Calculated properties

Si0.5Ge0.5(100)-(2×1), with one H on each dimer atom versus methylated amorphous SiO2 (a model of SiOCH), with 2.8 Si-CH3 and 1.4 OH per nm², initial uptake of tricarbonyl(2,3-dimethylbutadiene)ruthenium with no inhibitor, gas-phase precursor at a pressure of 10 Pa; transition-state theory on optB88-vdW//r2SCAN+rVV10 (no better than guessing on published processes) (remark: r2SCAN+rVV10 missed its lab check on sticking probabilities; first steps on ideal surfaces, not a film's selectivity; one patch of a glass that a learned potential made; the slab may have a lower form; this approach missed its lab check on selectivity; uptake on H-terminated SiGe may be too low; uptake on SiOCH may be too low); log₁₀ of the ratio of uptake rates, H-terminated SiGe to SiOCH, at 150 °C: -2.6